Simulation summary

Formula	Case	Functional	Remark	Core-level Zn 2p binding-energy shift (relative to its element's mean in the defect-free film) [eV]
low-density a-InGaZnO₄ model with ρ = 5.24 g·cm⁻³	Zn atom (neighbours O at 1.86, 2.06 and 2.08 Å; H at 1.59 Å; nearest metal In at 2.96 Å; 1.59 Å from the defect) at interstitial H (charge -1; as H on metal; nearest metals Zn at 1.6 Å, Zn at 1.7 Å, In at 3.3 Å, Zn at 3.4 Å and Zn at 3.4 Å)	r2SCAN ΔSCF	not checked against measurements; a learned potential made the glass; usually not the lowest form at this charge; without the cell's charged background, about 0.2 eV higher per unit of positive charge	0.01